Calculated properties

At the r2SCAN level, glassy WNb (atomic ratio W:Nb = 64:36) (remark: a learned potential made the glass; some cells are partly ordered) shows a harmonic heat capacity (500 K) of 0.162 J/(g K) and a harmonic heat capacity (600 K) of 0.163 J/(g K).
According to r2SCAN+rVV10, AsSbTe glass (atomic ratio As:Sb:Te = 20:11:69) (remark: a learned potential made the glass) has a harmonic heat capacity (100 K) of 0.176 J/(g K), a harmonic heat capacity (150 K) of 0.195 J/(g K), a harmonic heat capacity (200 K) of 0.203 J/(g K), a harmonic heat capacity (250 K) of 0.207 J/(g K), a harmonic heat capacity (300 K) of 0.209 J/(g K) and a harmonic heat capacity (400 K) of 0.211 J/(g K).
At the HSE06 level, titanium at the silicon position in HfSiO4 glass (mean over sites) (remark: this method missed its lab check; a learned potential made the glass; only 3 of 6 sites gave a value) shows a vertical level above valence band (charge +1 to 0) of 2.52 eV and a vertical level below conduction band (charge +1 to 0) of 3.38 eV.
According to r2SCAN+rVV10, amorphous Ge7S55Te38 (remark: a learned potential made the glass) has a static dielectric constant of 19.0.
According to r2SCAN+rVV10, B–Si–Y–O–N glass (24.9 at.% B, 10.3 at.% Si, 7.7 at.% Y, 32.6 at.% O and 24.6 at.% N) (remark: a learned potential made the glass) has a mean Born charge (B) of 2.10 e, a mean Born charge (N) of -2.18 e, a mean Born charge (O) of -1.89 e, a mean Born charge (Si) of 3.27 e and a mean Born charge (Y) of 3.66 e.
At the r2SCAN+rVV10 level, SiC:H glass (85 at.% Si, 7 at.% C and 8 at.% H, mass density 2.114 g cm⁻³) (remark: a learned potential made the glass; this method failed its lab check; its conductivities tend to be low) shows a Allen-Feldman thermal conductivity (600 K) of 0.687 W/(m K).
According to r2SCAN+rVV10, SiAsTeS glass (atomic ratio Si:As:Te:S = 14:9:71:6) (remark: a learned potential made the glass; its conductivities tend to be high) has a Cahill-Pohl minimum thermal conductivity at 300 K of 0.24 W/(m K), a Cahill-Pohl minimum thermal conductivity at high temperature of 0.24 W/(m K), a longitudinal speed of sound of 2.19 km/s and a transverse speed of sound of 1.21 km/s.
According to r2SCAN, a-Mg0.48Si0.37Ta0.15O1.59 (remark: a learned potential made the glass) has a formation energy of -2.932 eV/atom.
According to r2SCAN+rVV10, Hf14.6Ta9.6Al7.3Sc1.7O66.8 glass (remark: a learned potential made the glass; this method failed its lab check; its conductivities tend to be low) has a Allen-Feldman thermal conductivity at 300 K of 0.792 W/(m K) and a thermal diffusivity at 300 K of 0.320 mm²/s.
At the r2SCAN+rVV10 level, In37.4Zn3.3O59.3 glass (remark: a learned potential made the glass) shows a density of 6.783 g/cm³, a Young's modulus of 103.523 GPa, a mean coordination of the cations of 5.440, a mean bond length of 2.150 Å and a formation energy of -1.745 eV/atom.
According to r2SCAN+rVV10, Sn15.7Si10.1Ga9.1O65.2 glass (remark: a learned potential made the glass) has a density of 4.83 g/cm³.
According to r2SCAN+rVV10, Zn23.1Ge12.8Mg3.9Ga3O57.2 glass (remark: a learned potential made the glass; this method failed its lab check; its conductivities tend to be low) has a Allen-Feldman thermal conductivity (600 K) of 0.851 W/(m K).